A Pd-for-Ti substitution in anatase titanium dioxide (I4₁/amd) (on 1 of 10 sublattice sites) was studied in r2SCAN, where its substitutional energy equals 9.6 eV.

Within r2SCAN, a Se-for-Sb substitution (next to 3 Ca, 1 Hf and 2 Zr) in monoclinic ZrHfCa₂Sb₄ (P2/m) (on 1 of 16 sublattice sites) is found to have a unit-cell edge length a of 7.278 Å, a lattice constant b of 4.200 Å, a length of lattice vector c of 7.664 Å, a mean distance between the dopant and its 6 nearest neighbours of 2.996 Å and a change in average atomic volume of -1.307 %.

monoclinic AlGaIrCa (C2/m) was studied in PBEsol, where its bulk modulus equals 63 GPa.

orthorhombic In₄AgCuAu₂Te₈ (Amm2) was studied in r2SCAN+D3(BJ), where its calculated band-gap energy equals 0.0 eV.

A neutral vacancy on the Pd sublattice (site 4 of 5) in tetragonal InPd₁₄Sb (P4/mmm) (relative to the pure elements, supercell of 32 atoms) was studied in r2SCAN+rVV10 (remark: doubtful: it includes the strain energy of another functional's geometry), where its formation energy E_f equals 1.8 eV.

Within MS-PBEl, CsCl-type NpAs (Pm-3m) is found to have a net magnetization of 2.0 μB per atom.

Ba3Sr3Sn2PbGe3 (C2) was studied in TM, where its density of states within about 0.4 eV of the Fermi energy equals 0.455 states/eV per atom.

Within SCAN+rVV10, tetragonal Rh₃TiHfY (I4/mmm) is found to have a density of states within about 0.4 eV of the Fermi energy of 0.678 states/eV per atom.